Simulation summary

- 3C-carborundum, aluminum substituting for carbon: HSE06 hybrid DFT Al–Si nearest-neighbour bond length for charge +2 2.27 Å, distance of the Al atom from the lattice site, charge +2 0.01 Å, Al–Si nearest-neighbour bond length for charge +1 2.21 Å, distance of the Al atom from the lattice site, charge +1 0.04 Å, Al–Si nearest-neighbour bond length for charge 0 2.19 Å, distance of the Al atom from the lattice site, charge 0 0.06 Å
- (CH3)2NNH2 adsorbed on Ru(0001) precovered with 1.9 (EtCp) per nm², 1.59 nm² cell: optB88-vdW//rev-vdW-DF2 (remark: the same calculation in rev-vdW-DF2 missed its lab check on clean surfaces; the clean surface's cell may differ in width) E<sub>ads</sub> − E<sub>ads</sub>(clean surface), positive if weaker 0.58 eV